compound; space group; theory; remark; electron band mass [m₀]
Li3BiO4; I-42m; r²SCAN; -; 0.53
C6H10Cl4N4Ni; P-1; HSE06+D3(BJ); doubtful; 2.42